DFT results

## LiSiB (space group #216), temperature: 300, carriers: electrons, doping: 19
r2SCAN's bands with HSE06's correction to the gap (without spin-orbit coupling) results
theoretical band gap of the band structure used: 0.67 eV